α-cristobalite SiO₂(101) slab with 4.9 single Si–OH groups per square nanometer of surface, reaction Al-O-H* + InMe3 → Al-O-InMe2* + CH4 (next cycle's ligand exchange; following O-H* + AlMe3 → O-AlMe2* + CH4 and then O-AlMe2* + H2O → O-AlMe(OH)* + CH4 and then O-AlMe(OH)* + H2O → O-Al(OH)2* + CH4; the grafted Al is bonded to one O and one OH of the surface), periodic cell with a 1.63 nm² cross section / transition-state theory on HSE06-D3(BJ)//r2SCAN+rVV10 (remark: r2SCAN+rVV10 missed its lab check on barriers; the reference surface relaxed to a lower form; the starting fragment isn't quite the equation's) / log_10 k(100 °C) for barrier crossing by the adsorbed reactant (k in s⁻¹): 8.0 / log_10 k(200 °C) for barrier crossing by the adsorbed reactant (k in s⁻¹): 9.0 / log_10 k(300 °C) for barrier crossing by the adsorbed reactant (k in s⁻¹): 9.7 / log_10 k(400 °C) for barrier crossing by the adsorbed reactant (k in s⁻¹): 10.2